compound  case  method  remark  reaction energy of the ligand's uptake [eV]
(10-14) facet of MgCl2  reaction Mg* + Cl* + Hdmae(g) → Mg(dmae)* + HCl(g) (dmae = 2-dimethylaminoethoxide) at a top Mg atom (originally bonded to 5 Cl), simulation cell with a 1.56 nm² cross-section parallel to the surface  rev-vdW-DF2//r2SCAN+rVV10  not checked against measurements  -0.67